First-principles data

Crystal & Space group & Case & Theory & Remark & Result \\
\hline
clean Ta(110) & - & ordered monolayer of the carboxylic acid C13H23F3O2 (R-COOH → RCOO* + ½ H2, R = 12,12,12-trifluorododecyl) & rev-vdW-DF2 & this kind of calculation missed its lab check; at one density or more, a carboxylate has bent over, and binds through its carbon too & energetically most favorable coverage on a per-molecule basis (out of 3.26, 3.72 and 4.35) 3.26 molecules/nm² \\
cubic yttria & - & Si$_{Y}$–Si$_{Y}$ pair, charge +2, C1 symmetry, local vibrational mode: the 2nd highest of 8 & r2SCAN & its lab check passed, but had no case like this & isotopic shift of the harmonic frequency on replacing both ²⁸Si atoms of the defect with ³⁰Si -11.4 cm-1; change in harmonic vibrational frequency on ¹⁸O labelling of one ¹⁶O lying 1.66 Å from the Si of the defect -15.1 cm-1 \\
gaseous SnFBr & - & name: bromofluorotin & G0W0@ωB97X-D3(BJ)//ωB97X-D3(BJ) & not checked against measurements & binding energy of occupied level 2, counted from the highest, with levels of like energy grouped 10.9 eV; binding energy of occupied level 3, counted from the highest, with levels of like energy grouped 11.0 eV; binding energy of occupied level 4, counted from the highest, with levels of like energy grouped 13.4 eV; binding energy of occupied level 5, counted from the highest, with levels of like energy grouped 14.0 eV; binding energy of occupied level 6, counted from the highest, with levels of like energy grouped 16.6 eV; binding energy of occupied level 7, counted from the highest, with levels of like energy grouped 23.8 eV \\
bare GaN(10$\bar{1}$0) surface & - & ordered monolayer of the carboxylic acid C11H5F17O2 (R-COOH → RCOO* + H*, R = 1H,1H,2H,2H-perfluorodecyl, H* on a surface anion), coverage 3.04 molecules nm⁻², 1 per surface cell & r²SCAN+rVV10 on rev-vdW-DF2 geometries & this kind of calculation missed its lab check; such changes were mostly too negative & ΔWF upon coating (vacuum-level offset, band bending not included) 0.14 eV \\
polar orthorhombic hafnia & No. 29 & C$_{O}$–C$_{O}$ pair, charge -1, spin 1/2, on the O site with 4 Hf at a mean 2.18 Å and the O site with 4 Hf at a mean 2.18 Å, about C1 symmetry, nucleus: C with 1 C at 1.48 Å and 4 Hf at 2.14 to 2.45 Å, part of the defect, 1.48 Å from the atom with the most spin & HSE06 & the electron may be partly the host's own & smallest-magnitude principal component of the carbon-13 HFC tensor -18.3 MHz; ¹³C hyperfine principal value A$_{2}$ (intermediate in magnitude) -20.4 MHz; largest-magnitude principal component of the carbon-13 HFC tensor 34.0 MHz; core-polarization correction to the ¹³C Fermi-contact hyperfine coupling -19.2 MHz \\
iridium dioxide (IrO$_{2}$) & No. 136 & V_O–Ar complex & r2SCAN & not checked against measurements & log10 of the vacancy-to-host-atom ratio at which half of the argon is trapped at 100 °C -59.6; log10 of the vacancy-to-host-atom ratio at which half of the argon is trapped at 400 °C -33.4; log10 of the vacancy-to-host-atom ratio at which half of the argon is trapped at 800 °C -21.2 \\
monoclinic gallium(III) oxide & - & P$_{O}$ center, O site, CN = 3 (Ga), d$_{avg}$ = 1.87 Å, M = 1 μB (q = +2), 0 μB (q = +1), metastable at q = +2 & DD-r²SCAN & one charge is never the lowest (negative U); the host also self-traps holes; such values missed their lab check & PL band width W(0 K) for hole capture by the +1 state 0.50 eV \\
cobalt (Co) & No. 194 & isolated [0001] nanowire with a diameter of 1.34 nm, made, 54 atoms/cell & PBEsol & not checked against measurements & formation energy per atom relative to the parent bulk crystal at 0 K 0.560 eV/atom; (E − E$_{bulk}$)/A at 0 K (A the nominal surface area) 2.91 J m-2 \\
CH$_{3}$OH* → CH$_{3}$O* + H* on Ru(0001) precovered with 2.9 tmm nm⁻² & - & 1.02 nm² cell, tmm: trimethylenemethane & r²SCAN+rVV10//rev-vdW-DF2 & the same calculation in rev-vdW-DF2 missed its lab check on clean surfaces' barriers; it binds differently on the clean surface & ΔE$_{TS}$ relative to the clean surface (gas-phase reference for both) 0.53 eV \\
aqueous Si(OSiH$_{3}$)F$_{2}$-OSiH$_{3}$ + HF$_{2}$⁻ reaction (Si–O cleavage, SiO$_{2}$ cluster model) & - & 2 added explicit waters, c(etchant) = 1 mol/L, along the associative path & ωB97M-V/SMD//B3LYP-D4 & this method missed its lab check & electronic energy of the pre-reaction complex with respect to the separated reactants -42.0 kJ mol⁻¹; electronic energy of the first transition state (Si-F bond formation) relative to the separated reactants -44.1 kJ mol⁻¹; ΔE$_{elec}$ of the first intermediate (adduct) vs. separated reactants -68.8 kJ mol⁻¹; relative electronic energy of TS2 (Si-F forming and H transfer) vs. separated reactants -45.6 kJ mol⁻¹; relative electronic energy of the second intermediate (adduct, separated reactants set to zero) -63.3 kJ mol⁻¹; electronic energy of TS3 (H transfer) relative to the separated reactants -64.1 kJ mol⁻¹ \\
amorphous Ga-Zn oxide (Ga:Zn = 2:1) & - & O atom (bonded to 2 Ga and 1 Zn; 3.75 Å from the defect) at interstitial H (charge +1; as a hydroxyl; nearest metals Ga at 2.4 Å, Ga at 2.6 Å, Zn at 2.6 Å, Ga at 2.6 Å and Zn at 3.2 Å) & HSE06 on r²SCAN geometries & such values missed their lab check; a learned potential made the glass & C_Q (e²qQ/h) of ¹⁷O 4.74 MHz \\
CHOH on CO-precovered Ir(211) (9.1 CO/nm²) & - & cell cross-section 1.09 nm^2 & RPBE//rev-vdW-DF2 & the same calculation in rev-vdW-DF2 missed its lab check on clean surfaces & ΔE$_{form}$ with CH$_{4}$, H$_{2}$O and H$_{2}$ gases as the energy reference 2.44 eV; coverage-induced change in adsorption energy from the clean surface (positive if weaker) 1.35 eV \\
amorphous In-Ga-Zn oxide (In:Ga:Zn = 4:1:1) & - & O atom (bonded to 2 In, 1 Ga and 1 Zn; 3.15 Å from the defect) at interstitial H (charge -1; as H on metal; nearest metals Zn at 1.7 Å, In at 1.8 Å, Ga at 2.8 Å, In at 3.3 Å and In at 3.4 Å) & r2SCAN & not checked against measurements; a learned potential made the glass; usually not the lowest form at this charge; without the cell's charged background, about 0.2 eV higher per unit of positive charge; with the core hole its sign may differ & initial-state chemical shift of the O 1s binding energy from its mean in the defect-free film 0.44 eV; initial-state O 1s core-level binding energy shift relative to the same atom in the defect-free structure 0.01 eV \\
elimination of one N(CH$_{3}$)$_{2}$ ligand from surface-bound Al(N(CH$_{3}$)$_{2}$)2(cyclopentadienyl), leaving Al(N(CH$_{3}$)$_{2}$)(cyclopentadienyl)* and N(CH$_{3}$)$_{2}$* on the Al-terminated (10$\bar{1}$1) face of Ni$_{2}$Al$_{3}$ & - & - & RPBE//rev-vdW-DF2 & this method puts whole depositions too far uphill; an adsorbate's ring lies on the surface, and has nearly left its metal & energy of reaction with all species adsorbed separately -0.49 eV \\
reaction NiCp2* → Ni(Cp)* + (Cp)* on Ni/Si-terminated NiSi(111) precovered with 5.2 Cl per nm² & - & cell cross-section 1.54 nm^2 & rev-vdW-DF2 & this method missed its lab check on clean surfaces' barriers; the layer rearranges into a higher form than its reference, and a lower one may exist; the search may have missed a lower arrangement of the layer; DFT didn't follow the whole path; the clean surface's value is doubtful & ΔE$_{TS}$ relative to the clean surface (gas-phase reference for both) 0.81 eV \\
amorphous Ga-Zn oxide (Ga:Zn = 1:5) & - & O atom (bonded to 2 Ga and 2 Zn; to 2 Ga and 1 Zn without the defect; 3.54 Å from the defect) at interstitial H (charge -1; as a hydroxyl; nearest metals Zn at 2.4 Å, Zn at 2.6 Å, Zn at 2.7 Å, Zn at 2.7 Å and Zn at 2.7 Å) & LAK on r²SCAN geometries & such values missed their lab check; a learned potential made the glass; metals trap two of the electrons, and in HSE06 such forms are almost never as stable as charge +1; includes a lasting rearrangement of the glass & C_Q (e²qQ/h) of ¹⁷O 3.23 MHz \\
HCOOH* → HCOO* + H* on Rh(211) precovered with 5.6 Cl/nm² & - & cell cross-section 1.07 nm^2 & rev-vdW-DF2 & this method missed its lab check on clean surfaces' barriers & forward activation barrier from the adsorbed reactant 0.55 eV; reverse activation barrier from the separately adsorbed products 0.71 eV; ΔE$_{TS}$ relative to the clean surface (gas-phase reference for both) 0.62 eV \\
silicon carbide (SiC) & No. 186 & N_Si at the C-core 30° Shockley partial in the basal plane, 4H polytype, Burgers vector 1/3⟨1-100⟩, line along ⟨11-20⟩, glide plane (0001), core structure: glide set, with its core atoms paired along the line, one defect per 12.3 Å of line & HSE06 on r²SCAN geometries & the same calculation in r2SCAN missed its lab check in Si & segregation energy to the dislocation with E$_{F}$ at VBM + 0.46 eV, sign chosen so that positive means attraction 0.93 eV; segregation energy to the dislocation with E$_{F}$ at VBM + 2.39 eV, sign chosen so that positive means attraction 1.92 eV \\
Si (Fd-3m) substitutionally doped with 1.5×10²¹ cm⁻³ Zn (3.12 at.%) & - & neutral dopants in a periodic supercell, undoped r2SCAN lattice parameters, without SOC & LAK on r²SCAN geometries & the same calculation in HSE06 missed its lab check & computed hole-induced band gap change in the pristine host (jellium model, equal carrier density) 0.064 eV; optical effective mass for the same hole doping modelled by a uniform neutralising background instead of dopants 0.456 m₀; unscreened free-carrier plasma energy of the dopant-free host under p-type jellium doping to the same carrier concentration 3.06 eV \\
reaction H2* + I* → HI* + H* on Al-terminated D023-ZrAl3(110) & - & - & RPBE//rev-vdW-DF2 & - & barrier height from the separately adsorbed reactants 1.66 eV \\
amorphous mixed oxide of indium, gallium and zinc in the atomic proportions 1:3:6 & - & O atom (bonded to 1 Ga and 3 Zn; 3.55 Å from the defect) at an O vacancy (charge +2; the missing O was bonded to 2 Ga and 2 Zn; nearest metals Zn at 2.1 Å, Ga at 2.5 Å, Zn at 2.5 Å, Ga at 3.3 Å and Ga at 3.3 Å) & HSE06 on r²SCAN geometries & such values missed their lab check; a learned potential made the glass; includes a lasting rearrangement of the glass & C_Q (e²qQ/h) of ¹⁷O -3.13 MHz \\
4-layer GaS stack with AbbA BaaB AccA CaaC stacking & - & atomic planes listed from the bottom, A/B/C for anions and a/b/c for cations & r²SCAN+rVV10 & not checked against measurements & CBM weight on layer 1 from the bottom 14 %; CBM weight on layer 2 from the bottom 37 %; CBM weight on layer 3 from the bottom 35 %; CBM weight on layer 4 from the bottom 15 % \\
bare β-Si3N4(0001) & - & reaction ZrCp(NMe2)3 → Zr(C5H5)(NMe2)2* + NMe2* (dissociative adsorption), slab area 1.50 nm² per cell & r²SCAN+rVV10 & this method missed its lab check on barriers & ΔE‡ relative to the adsorbed reactants 1.22 eV; TS energy relative to isolated reactants -5.38 eV; E$_{a}$,rev 0.38 eV \\
carbon (C) & No. 227 & W$_{C}$ center, charge 0, spin 1, about Td symmetry, nucleus: C with 4 C at 1.52 to 1.55 Å, 3.94 Å from the atom with the most spin, mean of 12 alike & HSE06 & - & carbon-13 contact hyperfine coupling 1.52 MHz; anisotropic ¹³C HFC A$_{aniso}$ (A∥ = A$_{iso}$ + 2A_aniso) 0.44 MHz; net spin within the atom's Voronoi cell 0.004 electrons; l = 1 component of the spin population in the atom's PAW sphere 0.002 electrons \\